compound & space group & method & result \\
\hline
Mo$_{9}$NiSi$_{6}$ & I-42m, no. 121 & r²SCAN & Mo 4d partial density of states at the Fermi level per eV per Mo atom 0.72; Ni 3d partial density of states at the Fermi level per eV per Ni atom 0.65; Si 3p partial density of states at the Fermi level per eV per Si atom 0.10 \\
Cs$_{2}$TlF$_{6}$ & Fm-3m, no. 225 & r²SCAN & Tl 6s partial density of states at the Fermi level per eV per Tl atom 0.00; Tl 6p partial density of states at the Fermi level per eV per Tl atom 0.002; F 2p partial density of states at the Fermi level per eV per F atom 1.12 \\
FeCo$_{2}$Ge$_{2}$ & Pmma, no. 51 & r²SCAN & Fe 3d partial density of states at the Fermi level per eV per Fe atom 0.68; Co 3d partial density of states at the Fermi level per eV per Co atom 1.07; Ge 4s partial density of states at the Fermi level per eV per Ge atom 0.035; Ge 4p partial density of states at the Fermi level per eV per Ge atom 0.23 \\
La$_{2}$Rh$_{7}$ & R-3m, no. 166 & r²SCAN & La 5d partial density of states at the Fermi level per eV per La atom 0.31; La 4f partial density of states at the Fermi level per eV per La atom 0.052; Rh 4d partial density of states at the Fermi level per eV per Rh atom 0.95 \\
YRuZn$_{2}$ & Pnma, no. 62 & r²SCAN & Y 4d partial density of states at the Fermi level per eV per Y atom 0.64; Ru 4d partial density of states at the Fermi level per eV per Ru atom 0.73; Zn 3d partial density of states at the Fermi level per eV per Zn atom 0.018 \\
BaCaAg$_{4}$ & P6/mmm, no. 191 & r²SCAN & Ba 5d partial density of states at the Fermi level per eV per Ba atom 0.49; Ca 3d partial density of states at the Fermi level per eV per Ca atom 0.27; Ag 4d partial density of states at the Fermi level per eV per Ag atom 0.020 \\
Sr$_{2}$In$_{2}$Sn & C2/m, no. 12 & r²SCAN & Sr 4d partial density of states at the Fermi level per eV per Sr atom 0.26; In 5s partial density of states at the Fermi level per eV per In atom 0.022; In 5p partial density of states at the Fermi level per eV per In atom 0.31; Sn 5s partial density of states at the Fermi level per eV per Sn atom 0.009; Sn 5p partial density of states at the Fermi level per eV per Sn atom 0.15 \\
PrPtSi & I41md & r²SCAN & Pr 5d partial density of states at the Fermi level per eV per Pr atom 0.81; Pt 5d partial density of states at the Fermi level per eV per Pt atom 0.32; Si 3p partial density of states at the Fermi level per eV per Si atom 0.67 \\
Fe$_{3}$Co$_{3}$Si$_{2}$ & R3m, no. 160 & r²SCAN & Fe 3d partial density of states at the Fermi level per eV per Fe atom 0.14; Co 3d partial density of states at the Fermi level per eV per Co atom 0.13; Si 3p partial density of states at the Fermi level per eV per Si atom 0.17 \\
CaYIr4 & F-43m & r²SCAN & Ca 3d partial density of states at the Fermi level per eV per Ca atom 0.10; Y 4d partial density of states at the Fermi level per eV per Y atom 0.23; Ir 5d partial density of states at the Fermi level per eV per Ir atom 1.19 \\
Ba$_{2}$AgZn$_{3}$Ga$_{4}$ & P-4m2, no. 115 & r²SCAN & Ba 5d partial density of states at the Fermi level per eV per Ba atom 0.69; Ag 4d partial density of states at the Fermi level per eV per Ag atom 0.090; Zn 3d partial density of states at the Fermi level per eV per Zn atom 0.014; Ga 4s partial density of states at the Fermi level per eV per Ga atom 0.055; Ga 4p partial density of states at the Fermi level per eV per Ga atom 0.67 \\
Hf$_{6}$Zn$_{5}$Al & Immm, no. 71 & r²SCAN & Hf 5d partial density of states at the Fermi level per eV per Hf atom 0.65; Zn 3d partial density of states at the Fermi level per eV per Zn atom 0.013; Al 3p partial density of states at the Fermi level per eV per Al atom 0.17 \\
Y$_{6}$Si$_{2}$SbTe$_{3}$ & C2/m, no. 12 & r2SCAN+rVV10 & Y 4d partial density of states at the Fermi level per eV per Y atom 0.33; Si 3p partial density of states at the Fermi level per eV per Si atom 0.068; Sb 5s partial density of states at the Fermi level per eV per Sb atom 0.001; Sb 5p partial density of states at the Fermi level per eV per Sb atom 0.060; Te 5s partial density of states at the Fermi level per eV per Te atom 0.001; Te 5p partial density of states at the Fermi level per eV per Te atom 0.046 \\
ZrAu$_{6}$Zn & C2/m, no. 12 & r²SCAN & Zr 4d partial density of states at the Fermi level per eV per Zr atom 0.94; Au 5d partial density of states at the Fermi level per eV per Au atom 0.083; Zn 3d partial density of states at the Fermi level per eV per Zn atom 0.004 \\
FeAl$_{3}$Si$_{2}$ & I4cm, no. 108 & r²SCAN & Fe 3d partial density of states at the Fermi level per eV per Fe atom 0.34; Al 3p partial density of states at the Fermi level per eV per Al atom 0.12; Si 3p partial density of states at the Fermi level per eV per Si atom 0.058 \\
RuPt$_{2}$Al$_{4}$ & R-3m, no. 166 & r²SCAN & Ru 4d partial density of states at the Fermi level per eV per Ru atom 0.53; Pt 5d partial density of states at the Fermi level per eV per Pt atom 0.12; Al 3p partial density of states at the Fermi level per eV per Al atom 0.17 \\